compound  space group  system  method  result
monoclinic GaNbO4 (gallium orthoniobate)  C2/m  -0.75% biaxial strain parallel to (001)  r2SCAN  longest distance from O to its first shell of neighbours 2.185 Å; strain normal to the (001) plane 0.598 %
wolframite-type MgWO4  P2/c  +2.25% shear strain between [100] and [010]  r2SCAN  mean distance to the nearest neighbour 1.868 Å; shortest distance from O to its first shell of neighbours 1.785 Å; longest distance from O to its first shell of neighbours 2.172 Å